Calculated properties

At the r²SCAN on r²SCAN+rVV10 geometries level, the adsorbed product of the step O-Hf(C5H5)(NMe2)2* + H2O → O-Hf(C5H5)(NMe2)(OH)* + HNMe2 (earlier: HfCp(NMe2)3 binds at O-H and loses NMe2 as HNMe2) on (101)-oriented α-cristobalite SiO2 with a single-silanol surface concentration of 4.9 × 10¹⁴ cm⁻² (0.61 nm⁻² coverage) (remark: the product may have lower forms) shows a vacuum-level shift upon adsorption (vs. the adsorbate-free surface) of -0.55 eV.
According to optB88-vdW//rev-vdW-DF2, the decomposition step of surface-bound cyclic CH2CH2CH2CH2CH2 to cyclic CH2CH2CH2CH2CH plus adsorbed H on Ni(111) (remark: not checked against measurements) has a reaction energy with each species adsorbed separately of 0.37 eV.
According to scalar-relativistic ωB97M-V, a neutral Ti atom interacting with a neutral Ir atom in vacuum (state: lowest found, energy reference: free atoms) (remark: not checked against measurements) has an interaction potential at an internuclear distance of 0.3 Å of 9491.6 eV, an interaction potential at an internuclear distance of 0.35 Å of 6347.0 eV, an interaction potential at an internuclear distance of 0.4 Å of 4341.0 eV, an interaction potential at an internuclear distance of 0.45 Å of 3042.5 eV, an interaction potential at an internuclear distance of 0.5 Å of 2190.4 eV and an interaction potential at an internuclear distance of 0.6 Å of 1206.3 eV.
At the r²SCAN with HSE06 band edges level, Ir_Ti in anatase TiO2 (I4_1/amd, tetragonal) shows a lowest value of q among the stable charge states of -1 e.
At the r²SCAN+rVV10 level, a freestanding (11-20)-oriented film of wurtzite ZnO (P63mc, 10 cation layers thick) (surface loading of 3 H2O for every 29 Å² of each face) (remark: not checked against measurements) shows a diagonal component of the surface stress tensor along the 5.20 Å cell edge (tension positive) of -1.09 N/m, a diagonal component of the surface stress tensor perpendicular to the 5.20 Å lattice vector (tension taken as positive) of 0.35 N/m and a magnitude of the surface stress f_xy (x along the 5.20 Å cell edge) of 0.00 N/m.
According to PBEsol on HSE06 geometries, a Si dangling bond (backed by three O) (charge 0; spin moment 1 μB; 4.3 Å into the amorphous SiO2 from the interface; nearest its centre are Si at 0.0 Å, O at 1.6 Å and O at 1.6 Å) in a stack of SiO2 on the (110) surface of Si0.75Ge0.25 constrained in plane to the silicon lattice (remark: atoms' shifts narrowly missed their lab check; one small model of the interface) has a defect-induced initial-state O 1s core-level shift for one atom 4.2 Å from the defect center of -0.01 eV.
According to RPBE at r²SCAN's lattice, the C_i–Sb_Si center in Si-I (charge 0, Cs symmetry, local vibrational mode: the 3rd highest of 3, mostly of atoms other than the defect's C) has a harmonic frequency calculated in the 64-atom host supercell with one k-point of 530 cm⁻¹.
At the scalar-relativistic ωB97M-V level, a neutral S atom interacting with a neutral La atom in vacuum (spin-polarized (unrestricted), lowest state found) (remark: unlike r2SCAN's) shows a difference between the numbers of majority- and minority-spin electrons at 1.1 Å of 1.
According to ωB97X-D3(BJ), gaseous HfMe(NMe2)2⁻ (singlet, anion of: bis(dimethylamido)(methyl)hafnium) has a Hf–C interatomic distance (central atom to ligand) of 2.256 angstrom, a Hf–N interatomic distance (central atom to ligand) of 2.068 angstrom, a smallest ∠(C–Hf–N) of 113 °, a ∠(C–Hf–N)_max of 130 ° and a N–Hf–N valence angle of 112 °.
According to HSE06 on r²SCAN+rVV10 geometries, HfO2 (polar orthorhombic Pca2₁) doped with Gd on 6.25% of the cation sublattice and charge-balanced by vacancies on 1.56% of O sites ((111) film, equibiaxial strain 0%, one SQS realization, cell contents Hf30Gd2O63) (remark: not checked against measurements; 4f levels left out) has a theoretical electronic band gap (counting any defect levels) of 4.91 eV.
According to TASK, a Si vacancy near the interface of SiO2 on Si(001) (model 3) (4.8 Å into the Si from interface 2, at a site bonded to 4 Si) (remark: one site in one model; a nearby site is lower; a lower state of another sort isn't counted; the defect moves or rebonds away from this site; the same calculation in HSE06 missed its lab check) has a defect level (0/-1) above E_V of silicon of 0.27 eV.
At the transition-state theory on rev-vdW-DF2//r²SCAN+rVV10 level, the reaction RuCp2 → C10H9Ru* + H* (by C-H scission; RuCp2 = bis(cyclopentadienyl)ruthenium) at a full inhibitor layer of butanal (bound by butanal → C4H7O* + ½ H2; 3.8 per nm²), less one molecule per cell, on bare Ru(0001) (1.57 nm² cell, gas at 10 Pa) (remark: not checked against measurements; assumes that the H is carried off; the inhibitors move aside, over an unknown barrier; with estimated vibrations) shows a common logarithm of the net per-site reaction rate in s⁻¹ at 150 °C, competition from other reactions ignored of 4.2, a common logarithm of the net per-site reaction rate in s⁻¹ at 250 °C, competition from other reactions ignored of 4.1 and a common logarithm of the net per-site reaction rate in s⁻¹ at 350 °C, competition from other reactions ignored of 3.7.
According to RPBE//r²SCAN+rVV10, the ligand transfer O* + NbF5 → O-NbF4* + F*, which hands F to a top Ga atom (originally bonded to 3 O) on bare β-Ga2O3(010) (1.37 nm² cell) (remark: not checked against measurements; the surface is metastable, as it has a lower form) has a reaction energy from the separated reactants to the product of -2.70 eV.
According to r²SCAN, Ni on Ga's site in wurtzite GaN (P63mc) (net spin 3 μB at charge 0 and 2 μB at charge -1) (remark: such energies were too low in their lab check) has a vertical emission energy for recombination of a conduction band electron with the defect in charge state 0 of 0.40 eV, a vertical photoionization energy for electron emission from charge state -1 of 1.31 eV, a photon energy of vertical emission on hole capture at charge -1, if radiative of 1.06 eV and an E_abs for hole photoemission to the valence band from q = 0 (vertical) of 1.97 eV.
At the ωB97X-D3(BJ) level, the gas-phase silylation SiH3N(CH3)2 + SiH4 → CH3N(CH3)SiH2SiH3 + H2 shows a first reactant's reacting Si–H bond length of 1.49 angstrom, a Mayer bond order in reactant 1 of the Si–H bond involved in the reaction of 0.95, a q_Hirshfeld(Si) in the first reactant of 0.34 e, a reacting H-Si bond distance in reactant 2 of 1.48 angstrom and a Mayer bond index for the H-Si bond that reacts in the second reactant of 0.96.
According to rev-vdW-DF2, AlCl3 adsorbed on bare Mo(110) (coverage 0.89 per nm², intact) (remark: the same calculation in r2SCAN+rVV10 missed its lab check; at best metastable, as a reacted form is lower in r2SCAN+rVV10) has an adsorption energy relative to ½ Al2Cl6 of -1.91 eV.
According to rev-vdW-DF2, the bond scission of adsorbed CH3 that gives CH2* and H* on copper (111) (remark: not checked against measurements) has a reaction energy with each species adsorbed separately of 0.78 eV.
At the LAK on r²SCAN geometries level, an H atom (neighbours Zn at 1.62 Å (which has 2 O); nearest O at 2.93 and 2.94 Å; H at 1.80 Å) with the most spin in its sphere at an O vacancy holding two H (charge +1; as two H on metals; the missing O was bonded to 1 Ga and 2 Zn; nearest metals Zn at 1.7 Å, Zn at 2.6 Å, Ga at 3.5 Å, Zn at 3.5 Å and Zn at 3.5 Å) in amorphous InGaZnO4 (remark: a learned potential made the glass; this form is never the stable one in HSE06) shows a s-orbital spin population in the atom's PAW sphere of 0.187 electrons.
At the LAK ΔSCF on r²SCAN geometries level, an O atom (neighbours Ga at 1.86 Å (which has 4 O), Zn at 1.95 Å (5 O), Ga at 2.03 Å (4 O), Ga at 2.09 Å (5 O); 3.92 Å from the defect) at an O vacancy holding two H (charge 0; as two H on metals; the missing O was bonded to 3 Ga; nearest metals Ga at 1.9 Å, Ga at 2.0 Å, Ga at 2.4 Å, Ga at 3.3 Å and Ga at 3.4 Å) in amorphous gallium zinc oxide with an atomic Ga:Zn ratio of 2:1 (remark: not checked against measurements; a learned potential made the glass) shows an oxygen 1s core-level binding energy minus its mean value in the film without defects of 0.13 eV.
According to CCSD(T)//ωB97X-D3(BJ), the gas-phase ion-pair formation e⁻ + SiCl2(NMe3) → SiCl2⁻ + NMe3⁺ + e⁻ (remark: not checked against measurements) has a thermochemical threshold E_th(0 K) of 7.87 eV.
According to ωB97M-V//ωB97X-D3(BJ), dissociative electron attachment to gas-phase GeI2 yielding I⁻ and GeI (remark: not checked against measurements) has a thermochemical threshold E_th(0 K) of -0.37 eV.
According to B3LYP-D4/C-PCM, the first transition state in the aqueous cleavage of the Si-H bond of SiH(SiH3)2-H (a cluster model of silicon) by OH⁻ with N(CH3)4⁺ (3 further explicit waters, etchant at 1 mol/L, its parts already together, associative path; at this point: Si-O forms) has a Si–H(leaving group) distance of 1.542 angstrom, a magnitude of the imaginary frequency ν‡ of 94 cm⁻¹, a forming Si–O bond distance of 2.218 angstrom and a ∠(forming bond, bond to LG) of 177 °.
At the r²SCAN+rVV10 level, a free-standing (110) film of 8 cation layers cut from monoclinic (P21/c) HfO2 (with 4 H2O taken up on each face per 38 Å² cell) (remark: not checked against measurements) shows an interlayer spacing between cation layers 1 and 2 (numbered from the surface, averaged over both faces) of 1.536 angstrom, an interlayer spacing between cation layers 2 and 3 (numbered from the surface, averaged over both faces) of 2.073 angstrom, an interlayer spacing between cation layers 3 and 4 (numbered from the surface, averaged over both faces) of 1.527 angstrom and an interlayer spacing between cation layers 4 and 5 (numbered from the surface, averaged over both faces) of 2.087 angstrom.
At the CCSD(T)//PBE0-D3(BJ) level, the gas-phase reaction W(CO)5(PMe3) → W(CO)5 + PMe3 shows a reaction enthalpy for bond cleavage at 298 K of 221.4 kJ mol⁻¹.